DFT results

tetragonal Cu$_{2}$ZnGeTe$_{4}$ in #121, niobium on the copper site, 1-in-8 replacement | r²SCAN+D3(BJ)-ATM | substitution energy E$_{sub}$: 1.48 eV
Sc3Pd2Cu in P-3m1, (10-10) surface, 11.9 Å film | r²SCAN+SOC | work function Φ: 3.33 eV
rhombohedral SrInB$_{2}$O$_{6}$ in #148, lead on the indium site, 1-in-4 replacement | PET-OMat-S (machine-learned potential) | substitution energy E$_{sub}$: 0.65 eV
ZrNiGa in P-62m | r²SCAN | mean atomic volume: 15.5 Å3/atom
tetragonal Pt$_{2}$SSe in #115, neutral selenium vacancy, 32-atom cell, chemical potentials of the pure elements | r²SCAN | E$_{form}$: 3.77 eV
hexagonal FrYO$_{2}$ in #194, neutral francium vacancy, 32-atom cell, chemical potentials of the pure elements | r²SCAN | E$_{form}$: 2.28 eV
tetragonal Pt$_{3}$Cu$_{4}$ in #139 | GGA-PBEsol | calculated E$_{g}$: 0.00 eV
tetragonal K$_{2}$Na$_{2}$SSe in #99, neutral selenium antisite on the sulfur site, 48-atom simulation cell | HSE | calculated max. energy gap near E$_{F}$: 3.156 eV | calculated HOMO-LUMO energy gap ΔE$_{HL}$: 3.156 eV